Calculated properties

GGA-PBEsol gives Mg2HgZnS4 (space group R3m) (remark: doubtful) a low-frequency dielectric constant of 9.9.
PBEsol+DMFT predicts that Pt2NiAl3 (space group R3m) has a maximum PM-phase persistent d-shell moment of 0.152 Bohr magnetons, an instantaneous d-shell moment (maximum over sites) of 1.032 Bohr magnetons and a quasiparticle mass enhancement of 1.290.
r²SCAN gives Sr2SiO4 (strontium orthosilicate) (space group Fddd) a calculated bandgap energy of 4.65 eV.
r²SCAN predicts that B2CTe (space group I-42d) (remark: without LO-TO splitting) has a highest Γ-point phonon frequency of 860 cm^-1.
optB88-vdW gives Au2NiIn (space group I4/mmm) (constrained to the Au2AgIn lattice) an average DOS within approximately ±0.2 eV of the Fermi level of 0.605 states/eV per atom, a ⟨v_F⟩ of 6.790 10⁵ m/s and a maximum local spin moment of 0.000 Bohr magnetons.
GGA-PBEsol predicts that NbOsSb (space group F-43m) has a calculated bandgap energy of 0.20 eV.
PET-MAD-S 1.6 (machine-learned potential) gives ordered AlAs0.8Sb0.2 (space group I-4m2) (remark: without LO-TO splitting) a highest Γ-point phonon frequency of 386 cm^-1.
MACE-MPA-0 (machine-learned potential) predicts that LiIn3P2Se2 (space group P-4m2) has a B_0 of 41 GPa.
r²SCAN gives KNaZnS2 (space group C2/c) an average K-site bond length (6 nearest neighbors) of 3.353 Å.
GGA-PBEsol predicts that Y3AsS2 (space group P-3m1) has an average DOS within approximately ±0.2 eV of the Fermi level of 0.365 states/eV per atom, a G_Hill of 55.45 GPa, an E_VRH of 139.2 GPa, an elastic stiffness constant C11 of 164.7 GPa, an elastic stiffness constant C12 of 50.30 GPa and an elastic stiffness constant C13 of 70.21 GPa.
HSE predicts that NaFeO6Br (space group P312) has a magnetization M of 0.22 μ_B/atom.
OFR2 predicts that FeCo2PdN (space group P4/mmm) (applied [110]–[001] shear of +3.38%) has a magnetization M of 1.24 μ_B/atom.